According to r²SCAN+U, NiZnGe2O6 (C2/c, monoclinic) has a bulk modulus of 125 GPa.
According to DFT-r2SCAN, Ag2SrO2 (I4_1/amd, tetragonal) has a bulk modulus of 75 GPa.
According to DFT-r2SCAN, SnHgAg2TeSe3 (Cm, monoclinic) has a bulk modulus of 44 GPa.
At the DFT-r2SCAN level, Ta2Os5SiB2 (P4/mbm) shows a bulk modulus of 345 GPa.
At the DFT-r2SCAN level, Al2ScB6 (P6/mmm, hexagonal) shows a bulk modulus of 196 GPa.
At the DFT-r2SCAN level, Co4Mg9La11 (Cmmm, orthorhombic) shows a bulk modulus of 37 GPa.
According to r²SCAN+rVV10, PbSe2 (I4/mcm, tetragonal) has a bulk modulus of 54 GPa.
According to DFT-r2SCAN, Ga4Fe3 (C2/m, monoclinic) has a bulk modulus of 125 GPa.